## (170) Sc3Co2Ge3 surface (Cmcm), spin polarisation off
PBEsol results
surface formation energy: 1.51 J/m^2

## Y2Ni2Se (R-3m), (01-15) surface
r2SCAN results
surface formation energy: 1.03 J/m^2

## (210) Nb8Tc surface (I4/mmm)
r2SCAN results
surface formation energy: 2.58 J/m^2

## (130) Tb3Au3Ga8 surface (Immm)
r2SCAN results
surface formation energy: 0.98 J/m^2

## (001) MgSnAsP surface (I2_12_12_1)
r2SCAN results
surface formation energy: 0.76 J/m^2

## (001) Cu2MgSiTeSe3 surface (Cm)
r2SCAN results
surface formation energy: 0.31 J/m^2

## (103) BeSiAsP surface (I2_12_12_1)
r2SCAN results
surface formation energy: 1.20 J/m^2

## GeTe2 (I-42d), (100) surface
r2SCAN+rVV10 results
surface formation energy: 0.39 J/m^2

## (331) half-Heusler MgNiSb surface, spin polarisation off
r2SCAN results
surface formation energy: 1.13 J/m^2

## NaEr4Ge4 (Pnma), (121) surface
r2SCAN results
surface formation energy: 1.11 J/m^2

## epsilon-FeSi (P213), (210) surface, no spin
PBEsol results
surface formation energy: 2.99 J/m^2

## (11-1) NbSbO5 surface (Cc)
r2SCAN results
surface formation energy: 0.88 J/m^2

## (001) chalcopyrite zinc tin diphosphide surface
r2SCAN+rVV10 results
surface formation energy: 1.00 J/m^2

## (110) ordered Mg0.5Hg0.25Cd0.25Se surface (I-42m)
r2SCAN+rVV10 results
surface formation energy: 0.51 J/m^2

## Cu2HgSnSe2S2 (C2), (100) surface
r2SCAN results
surface formation energy: 0.30 J/m^2

## (10-13) SrNi2Ge surface (P6_3/mmc), spin polarisation off
r2SCAN results
surface formation energy: 1.19 J/m^2